Computed values

According to r2SCAN meta-GGA, Sr4WSnO8 (space group P4/mmm) (+3% uniaxial strain along [100]) has a cell length c of 12.70 Å, a calculated density of 6.277 g/cc, an average nearest-neighbour interatomic distance of 2.142 Å, a smallest first-neighbour distance of tungsten of 1.984 Å, a longest W bond length in the first coordination shell of 2.072 Å and a strain averaged over the two transverse directions of -0.624 %.
At the rVV10 level, FeHf2N (space group P63/mmc) (on the lattice of Hf2GaN) shows a net spin moment of 0.3 Bohr magnetons per atom.
At the DFT-LDA level, C2H6Cl5TaTe (space group Cmc21) (at 1 GPa) shows a theoretical direct band gap of 1.605 eV.
At the r2SCAN+D3(BJ) level, n-butane (C4H10) (-1.2% biaxial strain in the (001) plane) shows a theoretical direct band gap of 7.631 eV.
According to AM05, NiPt4Fe5 (space group Pmmm) has a net spin moment of 1.6 Bohr magnetons per atom.
At the HSE06 hybrid DFT level, Ir6FeW (space group P4/mmm) shows an atomic volume of 14 A^3/atom.
At the GGA-PBEsol level, hexagonal palladium monotelluride (+1.5% shear strain between [1-100] and [0001]) shows a frequency of the lowest Γ-point optical mode (negative values denote imaginary frequencies) of 77.51 cm-1.
According to r2SCAN meta-GGA, GaInAu2S4 (space group I-42m) has an atomic volume of 23 A^3/atom.
At the PET-OMat-S (machine-learned potential) level, InHg2AgSe2S2 (space group Cm) shows a bulk elastic modulus of 46 GPa.
At the PET-OMat-S (machine-learned potential) level, CdCuZn2Se4 (space group I-42m) shows a bulk elastic modulus of 54 GPa.
According to rev-vdW-DF2, Hf2NbTe6 (space group C2/m) has an E_form of -0.7 eV/atom.
According to r2SCAN meta-GGA, TiSi2-type titanium digermanide has a theoretical VBM–CBM gap of 0.0 eV. When it is measured, the band gap is 0 eV (metallic, no gap).
According to r2SCAN meta-GGA, Al4Ni5Mn (space group P4/mmm) has a mean density of states in a window of roughly ±0.2 eV centred on EF of 0.442 states/eV per atom, a near-EF spin polarization of -16.85 % and a maximum spin magnetic moment on a single atom of 3.802 Bohr magnetons.
According to HSE03, Pd12Nb3Ti (space group P-3m1) (on the lattice of Zr3TiPd12) has a theoretical VBM–CBM gap of 0.0 eV.
At the r2SCAN meta-GGA level, Mo5V4Al (space group P4/mmm) (on the lattice of AlNb4Mo5) shows an average nearest-neighbour interatomic distance of 2.753 Å and a mean radius of the first coordination shell around the vanadium site of 2.885 Å.
At the rVV10 level, C10H16N4O4 (space group P21/c) shows a theoretical direct band gap of 2.999 eV.